Calculated properties

Formula; System; Theory; Remark; Lower bound for the base-10 logarithm of the ratio of uptake rates on Cl-passivated Si versus SiO2 at 400 °C; Lower bound for the base-10 logarithm of the ratio of uptake rates on Cl-passivated Si versus SiO2 at 500 °C; Lower bound for the base-10 logarithm of the ratio of uptake rates on Cl-passivated Si versus SiO2 at 600 °C; Upper bound on log10 of the ratio of the uptake rate on Cl-terminated Si to that on SiO2 at 400 °C; Upper bound on log10 of the ratio of the uptake rate on Cl-terminated Si to that on SiO2 at 500 °C; Upper bound on log10 of the ratio of the uptake rate on Cl-terminated Si to that on SiO2 at 600 °C
Cl/Si(100)-(2×1) (1 Cl per dimer atom) vs a-SiO2 (OH density 4.1 nm⁻²); initial uptake of Ge2H6 with no inhibitor, under 10 Pa of precursor; transition-state theory on optB88-vdW//r2SCAN+rVV10 (no better than guessing on published processes); "r2SCAN+rVV10 missed its lab check on sticking probabilities; first steps on ideal surfaces, not a film's selectivity; one patch of a glass that a learned potential made; the limits are for a further step that takes 1 s or no time; the slab has a lower form; this approach missed its lab check on selectivity; uptake on Cl-terminated Si may be too low"; -9.1; -9.6; -10.1; -1.2; -1.0; -0.9